Simulation summary

crystal & system & theory & remark & result \\
\hline
calcium-doped tetragonal ZrO$_{2}$ (space group P42/nmc) with Ca on 6.25% of its cation sites and compensating vacancies on 3.12% of its O sites & clamped to the polar phase's (111) plane at +2% biaxial strain, in its own lowest orientation, one quasi-random Zr30Ca2O62 cell & r2SCAN & the same calculation in r2SCAN+rVV10 missed its lab check; the tetragonal cell is distorted, and is tetragonal only on average & average clamped static dielectric constant 33.9; zero-frequency out-of-plane permittivity, strain-clamped, with the fourfold axis roughly 55° from the film normal 27.1; minimum principal static dielectric constant (clamped, constant strain) 24.5; intermediate principal clamped static permittivity ε^S 29.1; largest principal static ε$_{r}$ at constant strain 48.1 \\
monoclinic Hf$_{0.5}$Zr$_{0.5}$O$_{2}$, space group P21/c, doped with aluminum (6.25% of cation sites) and containing 1.56% compensating oxygen vacancies & stress-free, one quasi-random Hf15Zr15Al2O63 cell & r2SCAN & - & average clamped static dielectric constant 18.3; minimum principal static dielectric constant (clamped, constant strain) 15.4; intermediate principal clamped static permittivity ε^S 18.8; largest principal static ε$_{r}$ at constant strain 20.7 \\
tetragonal polymorph of ZrO$_{2}$ (P42/nmc) with 3.12% of its cation sites taken by Sr and 6.25% by Ta & stress-free, one quasi-random Zr29Ta2SrO64 cell & HSE06 & the same calculation in r2SCAN+rVV10 missed its lab check; the tetragonal cell is distorted, and is tetragonal only on average & average clamped static dielectric constant 41.6; minimum principal static dielectric constant (clamped, constant strain) 20.5; intermediate principal clamped static permittivity ε^S 50.2; largest principal static ε$_{r}$ at constant strain 54.1 \\
tetragonal (P42/nmc) Hf0.5Zr0.5O2 with Y on 3.12% of the cation sites, Sc on 3.12% of the cation sites and compensating vacancies on 1.56% of the O sites & stress-free, one quasi-random Hf15Zr15YScO63 cell & PBEsol & the same calculation in r2SCAN+rVV10 missed its lab check & average clamped static dielectric constant 55.3; minimum principal static dielectric constant (clamped, constant strain) 20.4; intermediate principal clamped static permittivity ε^S 68.1; largest principal static ε$_{r}$ at constant strain 77.4 \\
Pb-doped polar orthorhombic HfO$_{2}$ (Pca2₁) with Pb on 6.25% of cation sites and charge-compensating vacancies on 3.12% of O sites & stress-free, one quasi-random Hf30Pb2O62 cell & r²SCAN+rVV10 & - & average clamped static dielectric constant 21.9; clamped static relative permittivity along a (long axis) 20.3; ε$_{22}$(0), electronic plus ionic, at fixed strain 22.4; static dielectric constant along the polar c axis at fixed strain 23.2 \\
monoclinic HfO$_{2}$, space group P21/c, doped with strontium (3.12% of cation sites) and containing 1.56% compensating oxygen vacancies & clamped to the polar phase's (001) plane at 0% biaxial strain, in its own lowest orientation, one quasi-random Hf31SrO63 cell & r2SCAN & not checked against measurements & average clamped static dielectric constant 17.9; static permittivity normal to the film at fixed strain, with its long axis along the film's normal and its twofold axis in the film's plane 15.3; average high-frequency dielectric constant ε$_{∞}$ 4.52; minimum principal static dielectric constant (clamped, constant strain) 14.9; intermediate principal clamped static permittivity ε^S 19.2; largest principal static ε$_{r}$ at constant strain 19.5 \\
perovskite SrTiO$_{3}$ with 2 Gd substituting for Sr and 1 Sr vacancy per 8 formula units & lowest arrangement found, stress-free, space group Pmm2, pseudocubic axes a ≤ b ≤ c, single domain at 0 K and fixed strain & PBEsol & the same calculation in r2SCAN+rVV10 missed its lab check; the cell is polar, so this may be a frozen ferroelectric's response; omits the quantum motion that keeps real SrTiO3 non-polar & Tr(ε$_{static}$)/3 67.1; ε$_{a}$(0) 85.4; static permittivity ε$_{b}$ 91.0; static permittivity parallel to the c axis 24.8 \\
In-doped polar orthorhombic Hf$_{0.5}$Zr$_{0.5}$O$_{2}$ (Pca2₁) with In on 12.5% of cation sites and charge-compensating vacancies on 3.12% of O sites & stress-free, one quasi-random Hf14Zr14In4O62 cell & HSE06 & - & average clamped static dielectric constant 25.3; clamped static relative permittivity along a (long axis) 19.2; ε$_{22}$(0), electronic plus ionic, at fixed strain 25.1; static dielectric constant along the polar c axis at fixed strain 31.5 \\
strontium-doped tetragonal Hf$_{0.5}$Zr$_{0.5}$O$_{2}$ (space group P42/nmc) with Sr on 3.12% of its cation sites and compensating vacancies on 1.56% of its O sites & clamped to the polar phase's (111) plane at -2% biaxial strain, in its own lowest orientation, one quasi-random Zr16Hf15SrO63 cell & r2SCAN & the same calculation in r2SCAN+rVV10 missed its lab check; the tetragonal cell is distorted, and is tetragonal only on average & average clamped static dielectric constant 30.1; zero-frequency out-of-plane permittivity, strain-clamped, with the fourfold axis roughly 55° from the film normal 31.0; minimum principal static dielectric constant (clamped, constant strain) 24.2; intermediate principal clamped static permittivity ε^S 31.0; largest principal static ε$_{r}$ at constant strain 35.2 \\
tetragonal (P42/nmc) ZrO2 with Ge on 12.5% of the cation sites, with the dopants filling adjacent cation planes in turn, normal to the polar phase's b axis & stress-free, Zr28Ge4O64 cell & PBEsol & the same calculation in r2SCAN+rVV10 missed its lab check & average clamped static dielectric constant 31.3; minimum principal static dielectric constant (clamped, constant strain) 24.6; intermediate principal clamped static permittivity ε^S 32.4; largest principal static ε$_{r}$ at constant strain 37.0 \\
Zn-substituted rutile TiO$_{2}$ (8-f.u. supercell, 1 Zn_Ti, 1 oxygen vacancy) & lowest arrangement found, stress-free, space group Cm, the ideal rutile cell's axes a ≤ b, single domain at 0 K and fixed strain & LDA & the same calculation in r2SCAN+rVV10 missed its lab check; the cell is polar, so this may be a frozen ferroelectric's response; undoped rutile TiO2 comes out much too soft & Tr(ε$_{static}$)/3 63.9; ε$_{a}$(0) 57.6; static permittivity ε$_{b}$ 57.6; static permittivity parallel to the c axis 76.6 \\
rutile TiO2 & (111) film strained 25% of the way to the lattice of RuO2, space group C2/m, the ideal rutile cell's axes a ≤ b, single domain at 0 K and fixed strain & r²SCAN+rVV10 with PBEsol's Born charges and ε∞ & this method missed its lab check; its symmetry isn't settled; undoped rutile TiO2 comes out much too soft & Tr(ε$_{static}$)/3 288; total (electronic + ionic) out-of-plane dielectric constant 338; ε$_{a}$(0) 233; static permittivity ε$_{b}$ 233; static permittivity parallel to the c axis 399 \\
anatase TiO2 with 1 Be for Ti and 2 Sb for Ti in 8 formula units & lowest arrangement found, stress-free, space group P1, the ideal anatase cell's axes a ≤ b, single domain at 0 K and fixed strain & PBEsol & the same calculation in r2SCAN+rVV10 missed its lab check & Tr(ε$_{static}$)/3 29.2; ε$_{a}$(0) 24.6; static permittivity ε$_{b}$ 46.8; static permittivity parallel to the c axis 16.3 \\
polar orthorhombic (Pca21) HfO2 with In on 6.25% of the cation sites and compensating vacancies on 1.56% of the O sites & (111) film at 0% biaxial strain, one quasi-random Hf30In2O63 cell & PBEsol & not checked against measurements & average clamped static dielectric constant 22.0; through-thickness static dielectric constant at fixed strain 21.8; average high-frequency dielectric constant ε$_{∞}$ 5.10; clamped static relative permittivity along a (long axis) 19.6; ε$_{22}$(0), electronic plus ionic, at fixed strain 23.8; static dielectric constant along the polar c axis at fixed strain 22.6 \\
tetragonal (P42/nmc) HfO2 with Ta on 12.5% of the cation sites and N on 6.25% of the anion sites & stress-free, one quasi-random Hf28Ta4O60N4 cell & LDA & the same calculation in r2SCAN+rVV10 missed its lab check; the tetragonal cell is distorted, and is tetragonal only on average & average clamped static dielectric constant 28.4; minimum principal static dielectric constant (clamped, constant strain) 21.3; intermediate principal clamped static permittivity ε^S 30.7; largest principal static ε$_{r}$ at constant strain 33.1 \\
Y-doped polar orthorhombic Hf$_{0.5}$Zr$_{0.5}$O$_{2}$ (Pca2₁) with Y on 6.25% of cation sites and charge-compensating vacancies on 1.56% of O sites & (111) film at +3% biaxial strain, one quasi-random Hf15Zr15Y2O63 cell & LDA & not checked against measurements & average clamped static dielectric constant 29.0; through-thickness static dielectric constant at fixed strain 27.9; average high-frequency dielectric constant ε$_{∞}$ 5.23; clamped static relative permittivity along a (long axis) 22.1; ε$_{22}$(0), electronic plus ionic, at fixed strain 30.1; static dielectric constant along the polar c axis at fixed strain 34.8 \\
monoclinic HfO$_{2}$, space group P21/c, doped with cadmium (9.38% of cation sites) and containing 4.69% compensating oxygen vacancies & stress-free, one quasi-random Hf29Cd3O61 cell & HSE06 & - & average clamped static dielectric constant 17.0; minimum principal static dielectric constant (clamped, constant strain) 15.0; intermediate principal clamped static permittivity ε^S 17.6; largest principal static ε$_{r}$ at constant strain 18.5 \\
aluminum-doped tetragonal HfO$_{2}$ (space group P42/nmc) with Al on 12.5% of its cation sites and compensating vacancies on 3.12% of its O sites & clamped to the polar phase's (001) plane at -2% biaxial strain, in its own lowest orientation, one quasi-random Hf28Al4O62 cell & PBEsol & the same calculation in r2SCAN+rVV10 missed its lab check; the tetragonal cell is distorted, and is tetragonal only on average & average clamped static dielectric constant 26.8; out-of-plane static dielectric constant at fixed strain, with the fourfold axis along the film normal 20.0; minimum principal static dielectric constant (clamped, constant strain) 19.4; intermediate principal clamped static permittivity ε^S 23.6; largest principal static ε$_{r}$ at constant strain 37.3 \\
P21/c ZrO$_{2}$ co-doped with 6.25% Al and 3.12% Si on the cation sublattice, charge-compensated by vacancies on 1.56% of O sites & stress-free, one quasi-random Zr29Al2SiO63 cell & LDA & - & average clamped static dielectric constant 18.7; minimum principal static dielectric constant (clamped, constant strain) 16.5; intermediate principal clamped static permittivity ε^S 18.6; largest principal static ε$_{r}$ at constant strain 21.0 \\
monoclinic (P21/c) Hf0.5Zr0.5O2 with La on 3.12% of the cation sites, Gd on 3.12% of the cation sites and compensating vacancies on 1.56% of the O sites & stress-free, one quasi-random Hf15Zr15LaGdO63 cell & r²SCAN+rVV10 & - & average clamped static dielectric constant 18.9; minimum principal static dielectric constant (clamped, constant strain) 15.8; intermediate principal clamped static permittivity ε^S 20.0; largest principal static ε$_{r}$ at constant strain 21.0 \\
boron-doped tetragonal Hf$_{0.5}$Zr$_{0.5}$O$_{2}$ (space group P42/nmc) with B on 6.25% of its cation sites and compensating vacancies on 1.56% of its O sites & stress-free, one quasi-random Hf15Zr15B2O63 cell & HSE06 & the same calculation in r2SCAN+rVV10 missed its lab check; the tetragonal cell is distorted, and is tetragonal only on average & average clamped static dielectric constant 27.5; minimum principal static dielectric constant (clamped, constant strain) 23.3; intermediate principal clamped static permittivity ε^S 27.2; largest principal static ε$_{r}$ at constant strain 31.9 \\
rutile TiO2 with 1 Sn for Ti in 8 formula units & (001) film at 0% biaxial strain, space group C2/m, the ideal rutile cell's axes a ≤ b, single domain at 0 K and fixed strain & PBEsol & the same calculation in r2SCAN+rVV10 missed its lab check; undoped rutile TiO2 comes out much too soft & Tr(ε$_{static}$)/3 282; total (electronic + ionic) out-of-plane dielectric constant 286; ε$_{a}$(0) 280; static permittivity ε$_{b}$ 280; static permittivity parallel to the c axis 286 \\
tetragonal (P42/nmc) ZrO2 with Mg on 6.25% of the cation sites and compensating vacancies on 3.12% of the O sites & clamped to the polar phase's (111) plane at 0% biaxial strain, in its own lowest orientation, one quasi-random Zr30Mg2O62 cell & PBEsol & the same calculation in r2SCAN+rVV10 missed its lab check & average clamped static dielectric constant 41.0; zero-frequency out-of-plane permittivity, strain-clamped, with the fourfold axis roughly 55° from the film normal 40.7; minimum principal static dielectric constant (clamped, constant strain) 22.0; intermediate principal clamped static permittivity ε^S 46.6; largest principal static ε$_{r}$ at constant strain 54.4 \\
monoclinic ZrO$_{2}$, space group P21/c, with Ti substituted on 12.5% of the cation sublattice & clamped to the polar phase's (001) plane at +2% biaxial strain, in its own lowest orientation, one quasi-random Zr28Ti4O64 cell & r2SCAN & not checked against measurements & average clamped static dielectric constant 22.9; ε$_{zz}$(0) at fixed strain, z along the film normal, long and twofold axes perpendicular to z 26.9; average high-frequency dielectric constant ε$_{∞}$ 5.04; minimum principal static dielectric constant (clamped, constant strain) 17.8; intermediate principal clamped static permittivity ε^S 23.8; largest principal static ε$_{r}$ at constant strain 27.2 \\